First-principles data

Q: What does r2SCAN give for BaYF5 [C2/c]?
A: The elastic constant C11 is 136 GPa, the elastic constant C12 is 50.5 GPa, the elastic constant C13 is 67.3 GPa, the elastic constant C22 is 129 GPa, the elastic constant C23 is 51.6 GPa and the elastic constant C33 is 106 GPa.

Q: What does r2SCAN give for MgIn8Sn2 [P4/mmm, tetragonal]?
A: The E_f is 0.06 eV per atom.

Q: What does r2SCAN give for Li6MgO4 [P4_2/nmc, tetragonal]?
A: The electron DOS effective mass is 0.65 m0, the 300 K effective density of conduction-band states NC is 1.3e+19 per cm³, the energy offset of the second conduction band from the first is 0.68 eV, the hole effective mass is 3.4 m0, the DOS effective mass m*_DOS (holes) is 7.4 m0 and the effective density of states in the valence band at room temperature is 5.1e+20 per cm³.

Task: estimate the r2SCAN result for Mn2Fe4Ge2C [Fmmm, orthorhombic].
Answer: theoretical bandgap energy 0.00 eV